{"compound": "O_N substitutional defect at the 180° DW on (21-30) in wz-AlN", "system": "IDB* with kinks every 2½ cells, wall stepping by motion of these kinks, +4% biaxial strain perpendicular to the polar axis, charge state +1, one defect per 83 Å² of wall area", "method": "r²SCAN+rVV10", "remark": "not checked against measurements; uncorrected for its images' field, which can attract the wall", "E_b to the domain wall (positive if attractive) [eV]": 0.101, "abs(E_domain 1 − E_domain 2) of the defect [eV]": 0.000}
{"compound": "fcc Rh(111) / 1 atomic plane of rock-salt TiN(001) / fcc Rh(111) junction", "system": "bottom-to-top order, 16:11:16 commensurate interface supercell (surface cells per layer), max. strain 1.6%, layer-to-layer twist of close-packed rows 4°, then 4°, top electrode twinned with respect to the bottom one", "method": "PBEsol + Landauer transport", "remark": "the same calculation in r2SCAN missed its lab check on sharp joins of pure metals; an idealized interface", "specific resistance [fΩ m²]": 0.792, "average probability of electron reflection [%]": 63.7, "G/A (Landauer) [×10¹⁵ S/m²]": 0.8038}
{"compound": "amorphous HfO2 with 7.5 HF nm⁻² adsorbed on the clean surface", "system": "removal of one surface atom as H2O(g), 1.20 nm² supercell", "method": "HSE06//r²SCAN+rVV10", "remark": "not checked against measurements; a rebuilt layer, which a real surface needn't reach; an upper bound; one patch of a glass that a learned potential made", "lowest removal energy found among the sites, with any ligands supplied by the surface [eV]": 1.07}
{"compound": "cubic TiC", "space_group": "#225", "system": "Co diffusing by the vacancy mechanism, C sublattice, paired with V_C, rich limits at the elemental references or the onset of spontaneous vacancy formation, other compounds not considered", "method": "RPBE on r²SCAN geometries", "remark": "the same calculation in r2SCAN missed its lab check; a lower path may be missing; diffusion in real samples may be far faster", "Q with thermal equilibrium vacancies (Ti-rich limit) [eV]": 1.89, "Q with thermal equilibrium vacancies (C-rich limit) [eV]": 2.40}